First-principles data

formula & symmetry & case & method & remark & result \\
\hline
t-Hf0.5Zr0.5O2 (101) slab in vacuum (P42/nmc, 6 cation layers) & - & indexed on a 3.6 × 3.6 × 5.2 Å cell, Hf and Zr in alternate planes, with 2 H2O taken up on each face, doped with 1 La for Hf and 1 interstitial H per 45 Å² cell, dopants in the outermost cation layer at the face with the higher vacuum level before doping & r2SCAN+rVV10 & not checked against measurements & solution energy (taking up hexagonal La2O3 and H2O and giving off monoclinic HfO2) -1.746 eV per La \\
the reaction NiCl2(g) + 1/2 N2H4(g) → Ni(s) + 1/2 N2(g) + 2 HCl(g) & - & - & RPBE//rev-vdW-DF2 & this method missed its lab check, putting depositions too far uphill & electronic reaction energy -1.16 eV; reaction free energy with each gas at 1 bar (200 °C) -1.86 eV; reaction free energy with each gas at 1 bar (300 °C) -1.96 eV; reaction free energy with each gas at 1 bar (400 °C) -2.06 eV \\
baddeleyite (ZrO2) & - & Ir_Zr, charge +2, spin 3/2, about C1 symmetry, nucleus: Zr with 7 O at 2.03 to 2.42 Å, 3.4 Å from the atom with the most spin & r2SCAN on HSE06 geometries & hardly checked against measurements for such a metal; the isotropic part lacks core polarization; in a test radical the isotropic part was over 25% off the all-electron value & axial ⁹¹Zr hyperfine coupling b (A∥ = a + 2b) -0.80 MHz \\
MgO & - & Ga_Mg–H_i pair, charge +1, spin 1/2, about C4v symmetry, nucleus: H with 1 O at 1.03 Å and 1 Ga at 1.70 Å, part of the defect and with the most spin & HSE06 hybrid DFT & this charge is never the stable one & isotropic ¹H hyperfine coupling a 53.8 MHz; axial ¹H hyperfine coupling b (A∥ = a + 2b) 43.3 MHz; net spin on the atom (in its Voronoi cell) 0.263 electrons; net s spin on the atom (in its PAW sphere) 0.017 electrons; net p spin on the atom (in its PAW sphere) 0.035 electrons \\
TiSi2 & Cmcm & Cl_i migration, Cl kicks out Si and occupies its site en route, parallel to [001], the direction of fastest transport & r2SCAN+rVV10 + harmonic transition-state theory on rescaled r2SCAN geometries and vibrations & not checked against measurements; one hop wasn't confirmed by a DFT saddle, so a barrier may be higher; most of the impurity would be trapped at vacancies, so a measured diffusivity would be lower; reaching this path from the most stable site may cost more & log10 of the diffusivity in m²/s (100 °C) -18.4; log10 of the diffusivity in m²/s (400 °C) -12.8; log10 of the diffusivity in m²/s (800 °C) -10.2; activation energy of diffusion (Arrhenius slope at 400 °C) 0.94 eV; log10 of the diffusion prefactor D0 in m²/s (400 °C) -5.8 \\
conversion of adsorbed Hf(NH3)Cl to adsorbed Hf(HCl)(NH2) on the Hf/N-terminated HfN(100) surface & - & - & optB88-vdW//rev-vdW-DF2 & the same calculation in rev-vdW-DF2 missed its lab check; the path's real top is probably higher; probably too high; only an estimate, as no saddle converged; a reactant or product has no intact minimum & activation barrier from the adsorbed reactant 1.71 eV \\
surface reaction SiH2I2* → SiH2I* + I* over Si-terminated NiSi2(111) with a preadsorbed I density of 6.1 per nm² & - & 1.15 nm² of surface per periodic cell & RPBE//rev-vdW-DF2 & - & reverse activation barrier from the separately adsorbed products 0.43 eV; energy of the transition state relative to the gas-phase reactant 1.88 eV \\
interstitial F in a-InGaZnO4 at a reduced density of 5.24 g/cm³ & - & total charge -1, fluoride configuration, F forming a 2.05 Å bond to Zn and a 2.19 Å bond to In & r2SCAN meta-GGA & a learned potential made the glass & highest harmonic wavenumber of the defect's atoms, with the host held 341 cm-1; Bader charge of that F -0.80 e \\
amorphous phase of In-Ga-Zn-O with 5:1:3 cation stoichiometry & - & Zn atom (bonded to 4 O; 3.45 Å from the defect) at an O vacancy holding two H (charge 0; as two H on metals; the missing O was bonded to 2 In, 1 Ga and 1 Zn; nearest metals Zn at 2.1 Å, Ga at 2.1 Å, In at 2.2 Å, In at 2.3 Å and In at 3.4 Å) & LAK on r2SCAN geometries & such values missed their lab check; a learned potential made the glass & quadrupole coupling C_Q of ⁶⁷Zn 26.3 MHz \\
amorphous gallium zinc oxide with an atomic Ga:Zn ratio of 1:5 & - & Zn atom (bonded to 4 O at 1.92 to 2.05 Å), undefected host, quenched structure no. 3 & r2SCAN meta-GGA & such values missed their lab check; a learned potential made the glass & quadrupole coupling C_Q of ⁶⁷Zn -18.8 MHz; field-gradient asymmetry η 0.79 \\
amorphous phase of In-Ga-Zn-O with 2:3:1 cation stoichiometry & - & O atom (of a hydroxyl; neighbours In at 2.19 Å (which has 6 O), In at 2.20 Å (6 O), In at 2.32 Å (5 O); H at 1.005 Å; 1.01 Å from the defect) at interstitial H (charge +1; as a hydroxyl; nearest metals Ga at 2.6 Å, Zn at 2.6 Å, In at 2.7 Å, In at 2.7 Å and In at 2.7 Å), broadened by 1 eV, energy scale aligned to the experimental peak of ZnO & r2SCAN with a full core hole & such values missed their lab check; a learned potential made the glass; the structure isn't a minimum in HSE06; includes a lasting rearrangement of the glass & onset of the O K-edge absorption (where the cross-section reaches 0.25 Mb) 533.18 eV; centroid of the O K-edge absorption (over 528 to 548 eV) 539.43 eV; peak energy of the O K-edge absorption (1st of 3 peaks) 534.3 eV; peak energy of the O K-edge absorption (2nd of 3 peaks) 539.3 eV; peak energy of the O K-edge absorption (3rd of 3 peaks) 545.1 eV \\
α-cristobalite SiO2(101) surface with a single-silanol density of 4.9 nm⁻² & - & reaction O-SiH2I* + H2O + H2O → O-SiH2(OH)* + HI + H2O (co-reactant's ligand exchange; following O-H* + SiH2I2 → O-SiH2I* + HI; the grafted Si is bonded to one O of the surface), cell cross-section 1.63 nm² parallel to the surface & RPBE//r2SCAN+rVV10 & r2SCAN+rVV10 missed its lab check on barriers; a higher saddle may lie on the way & activation barrier (largest rise from a minimum to a saddle) 0.90 eV; reverse barrier (largest rise from a minimum to a saddle) 0.73 eV \\